Computed values

AlLiK$_2$H$_6$ (No. 225) / AM05 / polycrystalline longitudinal sound velocity: 6.194 km s⁻¹ / speed of sound (shear waves, polycrystal): 3.938 km s⁻¹ / θ$_D$^el: 567.0 K
Hf2TiRu4Al (Pmmm) / PBEsol / polycrystalline longitudinal sound velocity: 5.623 km s⁻¹ / speed of sound (shear waves, polycrystal): 3.057 km s⁻¹ / θ$_D$^el: 410.4 K
La6Mn2InGaS14 (P3) / r2SCAN (remark: not the ground state) / polycrystalline longitudinal sound velocity: 4.489 km s⁻¹ / speed of sound (shear waves, polycrystal): 2.480 km s⁻¹ / θ$_D$^el: 286.8 K
Au4In4Sn3Bi (Pm) / PBEsol / polycrystalline longitudinal sound velocity: 2.766 km s⁻¹ / speed of sound (shear waves, polycrystal): 1.081 km s⁻¹ / θ$_D$^el: 125.7 K